YPt2 (110)/Mg3Nb6O11 (11-20) stack | r2SCAN+rVV10 (remark: this method failed a lab check: work of separation) | interfacial work of separation: 2.77 J/m2
LaS (100)/PbS (100) stack | r2SCAN+rVV10 | shortest nearest-neighbor distance across the interface: 2.96 Å | interface dipole (ID): -1.18 eV